Simulation summary

[DFT-r2SCAN] Mo3B4O15 (Pm, no. 6): bulk elastic modulus = 28 GPa
[DFT-r2SCAN] TaReB (Cmcm, no. 63): bulk elastic modulus = 331 GPa
[DFT-r2SCAN] IrV2O6 (P321, no. 150): bulk elastic modulus = 229 GPa
[DFT-r2SCAN] NaScGaZr2N5 (R3m, no. 160): bulk elastic modulus = 154 GPa
[r²SCAN+rVV10] Rb2PbAc6SnTe6 (Fm-3m, no. 225): bulk elastic modulus = 44 GPa
[DFT-r2SCAN] ZrNb3Fe4Sb4 (P-43m, no. 215): bulk elastic modulus = 154 GPa
[DFT-r2SCAN] MnAlSi (P4/mmm): bulk elastic modulus = 190 GPa
[DFT-r2SCAN] scheelite-type CaSeO4: bulk elastic modulus = 88 GPa
[DFT-r2SCAN] AlCr2V4N7 (R-3m, no. 166), spin polarization neglected: bulk elastic modulus = 342 GPa
[r²SCAN+U] Cs2NiCoO4 (P-1, no. 2): bulk elastic modulus = 65 GPa
[DFT-r2SCAN] SrMnO4 (I41/a, no. 88): bulk elastic modulus = 78 GPa
[DFT-r2SCAN] Ba4Mo3TcO12 (Im-3m, no. 229): bulk elastic modulus = 184 GPa